Simulation summary

Task: estimate the PBEsol on rescaled r²SCAN geometries result for a suspended (100)-oriented film, 4.04 nm in thickness, of Ir (space group Fm3̄m, No. 225) (21 atomic layers, 300 K, current along [011]) (remark: not checked against measurements; a lower magnetic state may have been missed).
Answer: width-normalised Sharvin conductance G_Sh/W 89.4 G₀/nm, ballistic electrical conductance divided by cross-section area 1.72 ×10¹⁵ S/m², ballistic conductance per unit area normalised by its bulk value 0.842 and conductivity normalised by its bulk value at the same constant τ 0.731

Task: estimate the r2SCAN result for a suspended (100)-oriented film, 1.14 nm in thickness, of Rh (space group Fm3̄m, No. 225) (6 atomic layers, 300 K, current along [011]) (remark: not checked against measurements).
Answer: width-normalised Sharvin conductance G_Sh/W 27.2 G₀/nm, ballistic electrical conductance divided by cross-section area 1.84 ×10¹⁵ S/m², ballistic conductance per unit area normalised by its bulk value 0.797 and conductivity normalised by its bulk value at the same constant τ 0.617

Task: estimate the PBEsol + non-self-consistent spin-orbit coupling on rescaled r²SCAN geometries result for a suspended (0001)-oriented film, 4.97 nm in thickness, of Os (space group P6₃/mmc, No. 194) (23 atomic layers, 300 K, current along [11-20]) (remark: not checked against measurements).
Answer: Sharvin conductance per width G_Sh/W at a Fermi-level offset of -0.2 eV 72.8 G₀/nm, Sharvin conductance per width G_Sh/W at a Fermi-level offset of -0.1 eV 73.6 G₀/nm, Sharvin conductance per width G_Sh/W at a Fermi-level offset of +0.1 eV 76.1 G₀/nm and Sharvin conductance per width G_Sh/W at a Fermi-level offset of +0.2 eV 77.3 G₀/nm

Q: What does PBEsol on rescaled r²SCAN geometries give for a suspended (100)-oriented film, 1.7 nm in thickness, of CuAl₂ (space group I4/mcm, No. 140) (17 atomic layers, both faces Al-terminated and cut 1.09 Å above the next Al layer, 300 K, current along [010]) (remark: not checked against measurements)?
A: The Sharvin conductance per width G_Sh/W at a Fermi-level offset of -0.2 eV is 17.2 G₀/nm, the Sharvin conductance per width G_Sh/W at a Fermi-level offset of -0.1 eV is 17.1 G₀/nm, the Sharvin conductance per width G_Sh/W at a Fermi-level offset of +0.1 eV is 18.5 G₀/nm and the Sharvin conductance per width G_Sh/W at a Fermi-level offset of +0.2 eV is 18.8 G₀/nm.

Task: estimate the RPBE on rescaled r²SCAN geometries result for a free-standing 1.02 nm thick (100) film of Al3Sc (space group Pm-3m) (5 atomic layers, both faces Al-terminated, with 6 N atoms/nm² adsorbed in an ordered layer on the top face, 300 K, current along [010]) (remark: not checked against measurements).
Answer: width-normalised Sharvin conductance G_Sh/W 5.68 G₀/nm, ballistic electrical conductance divided by cross-section area 0.425 ×10¹⁵ S/m², ballistic conductance per unit area normalised by its bulk value 0.741, conductivity normalised by its bulk value at the same constant τ 0.532 and ballistic conductance relative to the clean film along the same crystal direction 0.789

Q: What does RPBE on rescaled r²SCAN geometries give for a suspended (112̄0)-oriented film, 0.95 nm in thickness, of Ru (space group P6₃/mmc, No. 194) (7 atomic layers, 300 K, current along [1-100]) (remark: not checked against measurements; functionals differ widely on its moments)?
A: The Sharvin conductance per width G_Sh/W at a Fermi-level offset of -0.2 eV is 9.49 G₀/nm, the Sharvin conductance per width G_Sh/W at a Fermi-level offset of -0.1 eV is 9.87 G₀/nm, the Sharvin conductance per width G_Sh/W at a Fermi-level offset of +0.1 eV is 10.1 G₀/nm and the Sharvin conductance per width G_Sh/W at a Fermi-level offset of +0.2 eV is 10.1 G₀/nm.

Task: estimate the RPBE on rescaled r²SCAN geometries result for a free-standing 1.12 nm thick (111) film of CoSi2 (space group Fm-3m) (11 atomic layers, both faces Si-terminated and cut 1.53 Å above the next Si layer, 300 K, current along [1-21]) (remark: not checked against measurements).
Answer: Sharvin conductance per width G_Sh/W at a Fermi-level offset of -0.2 eV 11.4 G₀/nm, Sharvin conductance per width G_Sh/W at a Fermi-level offset of -0.1 eV 10.3 G₀/nm, Sharvin conductance per width G_Sh/W at a Fermi-level offset of +0.1 eV 10.2 G₀/nm and Sharvin conductance per width G_Sh/W at a Fermi-level offset of +0.2 eV 9.97 G₀/nm

Q: What does r2SCAN give for a free-standing 2.39 nm thick (0001) film of MoP (space group P-6m2) (15 atomic layers, both faces Mo-terminated, 300 K, current along [11-20]) (remark: not checked against measurements)?
A: The width-normalised Sharvin conductance G_Sh/W is 17.9 G₀/nm, the ballistic electrical conductance divided by cross-section area is 0.581 ×10¹⁵ S/m², the ballistic conductance per unit area normalised by its bulk value is 0.968 and the conductivity normalised by its bulk value at the same constant τ is 0.660.

Task: estimate the PBEsol on rescaled r²SCAN geometries result for a suspended (111)-oriented film, 0.75 nm in thickness, of Mo₃Al (space group Pm3̄n, No. 223) (11 atomic layers, both faces Al-terminated, 300 K, current along [1-21]) (remark: not checked against measurements).
Answer: Sharvin conductance per width G_Sh/W at a Fermi-level offset of -0.2 eV 2.45 G₀/nm, Sharvin conductance per width G_Sh/W at a Fermi-level offset of -0.1 eV 2.07 G₀/nm, Sharvin conductance per width G_Sh/W at a Fermi-level offset of +0.1 eV 3.41 G₀/nm and Sharvin conductance per width G_Sh/W at a Fermi-level offset of +0.2 eV 2.70 G₀/nm

Task: estimate the PBEsol + non-self-consistent spin-orbit coupling on rescaled r²SCAN geometries result for a suspended (100)-oriented film, 0.69 nm in thickness, of TaAs (space group I4₁md, No. 109) (4 atomic layers, 300 K, current along [010]) (remark: not checked against measurements; very sensitive to the Fermi level).
Answer: Sharvin conductance per width G_Sh/W at a Fermi-level offset of -0.2 eV 3.89 G₀/nm, Sharvin conductance per width G_Sh/W at a Fermi-level offset of -0.1 eV 3.22 G₀/nm, Sharvin conductance per width G_Sh/W at a Fermi-level offset of +0.1 eV 1.82 G₀/nm and Sharvin conductance per width G_Sh/W at a Fermi-level offset of +0.2 eV 3.05 G₀/nm

Task: estimate the RPBE on rescaled r²SCAN geometries result for a suspended (110)-oriented film, 0.68 nm in thickness, of WSi₂ (space group I4/mmm, No. 139) (3 atomic layers, with 5.6 N atoms/nm² adsorbed in an ordered layer on the top face, 300 K, current along [1-10]) (remark: not checked against measurements).
Answer: width-normalised Sharvin conductance G_Sh/W 5.80 G₀/nm, ballistic electrical conductance divided by cross-section area 0.653 ×10¹⁵ S/m², ballistic conductance per unit area normalised by its bulk value 4.91, conductivity normalised by its bulk value at the same constant τ 2.22 and ballistic conductance relative to the clean film along the same crystal direction 0.793

Task: estimate the RPBE on rescaled r²SCAN geometries result for a free-standing 1.24 nm thick (111) film of NiSi2 (space group Fm-3m) (12 atomic layers, both faces Si-terminated and cut 0.78 Å above the next Ni layer, with 8 H atoms/nm² adsorbed in an ordered layer on the top face, 300 K, current along [1-21]) (remark: not checked against measurements).
Answer: width-normalised Sharvin conductance G_Sh/W 8.12 G₀/nm, ballistic electrical conductance divided by cross-section area 0.498 ×10¹⁵ S/m², ballistic conductance per unit area normalised by its bulk value 0.802, conductivity normalised by its bulk value at the same constant τ 0.706 and ballistic conductance relative to the clean film along the same crystal direction 0.902

Task: estimate the RPBE on rescaled r²SCAN geometries result for a suspended (100)-oriented film, 0.83 nm in thickness, of IrSi (space group Pnma, No. 62) (9 atomic layers, both faces Si-terminated and cut 1.00 Å above the next Ir layer, 300 K, current along [001]) (remark: not checked against measurements).
Answer: width-normalised Sharvin conductance G_Sh/W 6.01 G₀/nm, ballistic electrical conductance divided by cross-section area 0.554 ×10¹⁵ S/m², ballistic conductance per unit area normalised by its bulk value 1.71 and conductivity normalised by its bulk value at the same constant τ 1.64

Q: What does RPBE on rescaled r²SCAN geometries give for a free-standing 0.42 nm thick (110) film of RuAl (space group Pm-3m) (2 atomic layers, 300 K, current along [001]) (remark: not checked against measurements)?
A: The width-normalised Sharvin conductance G_Sh/W is 4.95 G₀/nm, the ballistic electrical conductance divided by cross-section area is 0.898 ×10¹⁵ S/m², the ballistic conductance per unit area normalised by its bulk value is 0.724 and the conductivity normalised by its bulk value at the same constant τ is 0.499.

Q: What does PBEsol + non-self-consistent spin-orbit coupling on rescaled r²SCAN geometries give for a free-standing 1.74 nm thick (110) film of Ag (space group Fm-3m) (12 atomic layers, 300 K, current along [001]) (remark: not checked against measurements)?
A: The width-normalised Sharvin conductance G_Sh/W is 17.1 G₀/nm, the ballistic electrical conductance divided by cross-section area is 0.773 ×10¹⁵ S/m², the ballistic conductance per unit area normalised by its bulk value is 0.888 and the conductivity normalised by its bulk value at the same constant τ is 0.744.

Q: What does PBEsol on rescaled r²SCAN geometries give for a suspended (110)-oriented film, 0.88 nm in thickness, of Cu (space group Fm3̄m, No. 225) (7 atomic layers, 300 K, current along [001]) (remark: not checked against measurements)?
A: The Sharvin conductance per width G_Sh/W at a Fermi-level offset of -0.2 eV is 10.6 G₀/nm, the Sharvin conductance per width G_Sh/W at a Fermi-level offset of -0.1 eV is 10.9 G₀/nm, the Sharvin conductance per width G_Sh/W at a Fermi-level offset of +0.1 eV is 11.2 G₀/nm and the Sharvin conductance per width G_Sh/W at a Fermi-level offset of +0.2 eV is 11.3 G₀/nm.